| compound | symmetry | case | theory | nearest-neighbor Ag-O distance (charge state +1) [angstrom] | Ag off-site displacement, q = +1 [angstrom] | nearest-neighbor Ag-O distance (charge state 0) [angstrom] | Ag off-site displacement, q = 0 [angstrom] | nearest-neighbor Ag-O distance (charge state -1) [angstrom] | Ag off-site displacement, q = -1 [angstrom] |
|---|---|---|---|---|---|---|---|---|---|
| HfZrO4 | P21 | Ag on Hf's site, an ordered alloy | DFT-HSE06 | 1.99 | 0.24 | 1.99 | 0.27 | 2.00 | 0.22 |